HfTi2GeC4 (P3m1) by HISS+SOC -> calculated band gap Eg 1.72 eV
AgCuCdSiS4 (I-4) by r²SCAN (remark: doubtful) -> mean high-frequency relative permittivity 6.457, polarization-averaged long-wavelength refractive index 2.541